r²SCAN + SOC run on TlCuHfSeS2 (Cmcm) finished: spin-splitting energy ΔE (VB) = 0.00 meV, valence-band spin-splitting constant = 0.00 eV Å, conduction-electron spin splitting = 0.00 meV, conduction-band spin-splitting coefficient α = 0.00 eV Å
r²SCAN + SOC run on SnTa2O6 (C2/m) finished: spin-splitting energy ΔE (VB) = 0.00 meV, valence-band spin-splitting constant = 0.00 eV Å, conduction-electron spin splitting = 0.00 meV, conduction-band spin-splitting coefficient α = 0.00 eV Å
r²SCAN + SOC run on Ac2MgZrO6 (P2_1/c) finished: spin-splitting energy ΔE (VB) = 0.00 meV, valence-band spin-splitting constant = 0.00 eV Å, conduction-electron spin splitting = 0.00 meV, conduction-band spin-splitting coefficient α = 0.00 eV Å
r²SCAN + SOC run on K2TlIrBr6 (R-3) finished: spin-splitting energy ΔE (VB) = 0.00 meV, valence-band spin-splitting constant = 0.00 eV Å, conduction-electron spin splitting = 0.00 meV, conduction-band spin-splitting coefficient α = 0.00 eV Å
r²SCAN + SOC run on beta-zinc oxalate finished: spin-splitting energy ΔE (VB) = 0.00 meV, valence-band spin-splitting constant = 0.00 eV Å, conduction-electron spin splitting = 0.00 meV, conduction-band spin-splitting coefficient α = 0.00 eV Å
r²SCAN + SOC run on Cs3TlHg2Br8 (P-3m1) finished: spin-splitting energy ΔE (VB) = 0.00 meV, valence-band spin-splitting constant = 0.00 eV Å, conduction-electron spin splitting = 0.00 meV, conduction-band spin-splitting coefficient α = 0.00 eV Å
r²SCAN + SOC run on FrHPO3F (P-1) finished: spin-splitting energy ΔE (VB) = 0.00 meV, valence-band spin-splitting constant = 0.00 eV Å, conduction-electron spin splitting = 0.00 meV, conduction-band spin-splitting coefficient α = 0.00 eV Å
r²SCAN + SOC run on In5S5Cl (P21/m) finished: spin-splitting energy ΔE (VB) = 0.00 meV, valence-band spin-splitting constant = 0.00 eV Å, conduction-electron spin splitting = 0.00 meV, conduction-band spin-splitting coefficient α = 0.00 eV Å